crystal & case & theory & remark & result \\
\hline
amorphous In-Zn oxide (In:Zn = 2:1) & O atom (bonded to 3 In; 3.31 Å from the defect) at interstitial H (charge -1; as a hydroxyl; nearest metals Zn at 2.4 Å, In at 2.5 Å, Zn at 2.6 Å, In at 2.8 Å and In at 3.1 Å) & HSE06 on r2SCAN geometries & such values missed their lab check; a learned potential made the glass; metals trap two of the electrons, and in HSE06 such forms are almost never as stable as charge +1; includes a lasting rearrangement of the glass & oxygen-17 quadrupolar coupling C_Q 4.63 MHz \\
amorphous indium gallium oxide with an atomic In:Ga ratio of 2:1 & O atom (bonded to 3 In; 1.90 Å from the defect) at interstitial H (charge -1; as a hydroxyl; nearest metals Ga at 2.5 Å, In at 2.7 Å, In at 2.8 Å, In at 3.0 Å and In at 3.1 Å) & LAK on r2SCAN geometries & such values missed their lab check; a learned potential made the glass; it may ionize in a larger cell; metals trap two of the electrons, and in HSE06 such forms are almost never as stable as charge +1; includes a lasting rearrangement of the glass & oxygen-17 quadrupolar coupling C_Q 3.03 MHz \\
amorphous In-Ga-Zn oxide (In:Ga:Zn = 2:3:1) & O atom (bonded to 3 In and 1 Ga; 2.53 Å from the defect) at an O vacancy with one H 5.5 Å away (charge +1; as H on metal; the missing O was bonded to 1 In and 2 Ga; the metals nearest to the vacant site are Ga at 1.8 Å, Ga at 2.1 Å, In at 2.3 Å, Ga at 2.8 Å and Ga at 3.3 Å) & LAK on r2SCAN geometries & such values missed their lab check; a learned potential made the glass & oxygen-17 quadrupolar coupling C_Q 2.60 MHz \\
amorphous indium zinc oxide with an atomic In:Zn ratio of 1:2 & O atom (bonded to 1 In and 3 Zn at 1.96 to 2.28 Å), melt-quench model no. 6, without defects & HSE06 on r2SCAN geometries & such values missed their lab check; a learned potential made the glass & oxygen-17 quadrupolar coupling C_Q -1.46 MHz \\
amorphous Ga-Zn oxide (Ga:Zn = 1:1) & O atom (bonded to 3 Ga; 2.88 Å from the defect) at an O vacancy (charge 0; the missing O was bonded to 1 Ga and 2 Zn; nearest metals Ga at 1.4 Å, Zn at 1.5 Å, Zn at 1.8 Å, Ga at 3.3 Å and Ga at 3.4 Å) & HSE06 on r2SCAN geometries & such values missed their lab check; a learned potential made the glass & oxygen-17 quadrupolar coupling C_Q 5.63 MHz \\
amorphous indium gallium oxide with an atomic In:Ga ratio of 3:1 & O atom (bonded to 3 In; 3.90 Å from the defect) at interstitial H (charge -1; as a hydroxyl; nearest metals Ga at 2.3 Å, In at 2.7 Å, In at 2.8 Å, In at 2.9 Å and In at 3.1 Å) & LAK on r2SCAN geometries & such values missed their lab check; a learned potential made the glass; metals trap two of the electrons, and in HSE06 such forms are almost never as stable as charge +1; includes a lasting rearrangement of the glass & oxygen-17 quadrupolar coupling C_Q -3.14 MHz \\
amorphous gallium zinc oxide with an atomic Ga:Zn ratio of 2:1 & O atom (bonded to 2 Ga and 1 Zn; 3.39 Å from the defect) at an O vacancy holding two H (charge +2; as one H on metal and a hydroxyl; the missing O was bonded to 2 Ga and 1 Zn; nearest metals Ga at 1.8 Å, Ga at 1.9 Å, Zn at 3.2 Å, Ga at 3.4 Å and Ga at 3.5 Å) & HSE06 on r2SCAN geometries & such values missed their lab check; a learned potential made the glass & oxygen-17 quadrupolar coupling C_Q 5.75 MHz \\
amorphous InGaZnO4 of low density (5.24 g/cm³) & O atom (bonded to 1 In, 1 Ga and 2 Zn; 3.52 Å from the defect) at an O vacancy with one H 2.3 Å away (charge +1; as H on metal; the missing O was bonded to 1 In, 1 Ga and 1 Zn; the metals nearest to the vacant site are In at 2.1 Å, Zn at 2.4 Å, Ga at 3.3 Å, In at 3.5 Å and Zn at 3.7 Å) & DFT-r2SCAN & such values missed their lab check; a learned potential made the glass; includes a lasting rearrangement of the glass & oxygen-17 quadrupolar coupling C_Q 2.68 MHz; η$_Q$ 0.67 \\
amorphous In-Ga oxide (In:Ga = 1:5) & O atom (bonded to 3 Ga; 2.98 Å from the defect) at an O vacancy (charge +2; the missing O was bonded to 4 Ga; nearest metals Ga at 2.2 Å, Ga at 2.3 Å, Ga at 3.1 Å, Ga at 3.1 Å and Ga at 3.1 Å) & LAK on r2SCAN geometries & such values missed their lab check; a learned potential made the glass; includes a lasting rearrangement of the glass & oxygen-17 quadrupolar coupling C_Q 5.75 MHz \\
amorphous gallium zinc oxide with an atomic Ga:Zn ratio of 5:1 & O atom (bonded to 3 Ga at 1.88 to 1.92 Å), melt-quench model no. 6, without defects & HSE06 on r2SCAN geometries & such values missed their lab check; a learned potential made the glass & oxygen-17 quadrupolar coupling C_Q 6.69 MHz \\
amorphous In-Zn oxide (In:Zn = 5:1) & O atom (bonded to 4 In; 3.57 Å from the defect) at interstitial H (charge -1; as a hydroxyl; nearest metals In at 2.4 Å, Zn at 2.5 Å, In at 2.7 Å, In at 2.9 Å and In at 2.9 Å) & DFT-r2SCAN & such values missed their lab check; a learned potential made the glass; it may ionize in a larger cell; metals trap two of the electrons, and in HSE06 such forms are almost never as stable as charge +1 & oxygen-17 quadrupolar coupling C_Q -2.13 MHz; η$_Q$ 0.64 \\
amorphous indium gallium zinc oxide with an atomic ratio of In:Ga:Zn = 1:4:1 & O atom (bonded to 1 In and 2 Ga; 2.90 Å from the defect) at an O vacancy (charge +2; the missing O was bonded to 3 Ga; nearest metals Ga at 1.6 Å, Ga at 2.3 Å, Ga at 3.0 Å, Ga at 3.2 Å and Ga at 3.3 Å) & LAK on r2SCAN geometries & such values missed their lab check; a learned potential made the glass; includes a lasting rearrangement of the glass & oxygen-17 quadrupolar coupling C_Q 4.42 MHz \\